{"formula": "IrPt4Pd3", "sg": "C2/m, No. 12", "case": "Pd-site Au (Au(Pd)) (next to 4 Pd and 8 Pt), 1/12 substitution", "xc": "r2SCAN+D3(BJ)-ATM", "DOS within ~0.4 eV of EF [states/eV per atom]": 1.359}